Zr2InCsO6 in No. 71 was studied in r²SCAN+rVV10, where its density ρ equals 5.04 g/cm^3, its energy relative to the most stable decomposition products equals 56 meV atom⁻¹ and its cohesion energy equals 6.20 eV per atom.

Within r2SCAN, Cu3Mg5Sb5 in No. 44 is found to have a density ρ of 5.41 g/cm^3, a cohesion energy of 2.86 eV per atom and a D(E_F) of 0.328 per eV per atom.

SnBiI in No. 156 (non-spin-polarized) was studied in r²SCAN+rVV10, where its density ρ equals 6.10 g/cm^3, its cohesion energy equals 2.60 eV per atom and its D(E_F) equals 0.01 per eV per atom.

InCa2N in No. 194 was studied in r²SCAN+rVV10, where its density ρ equals 3.83 g/cm^3, its cohesion energy equals 3.77 eV per atom and its D(E_F) equals 0.321 per eV per atom. As measured, InCa2N (orthorhombic) has a density of 3.915 g/cm³ (single crystal, 160 K, X-ray density from lattice parameters).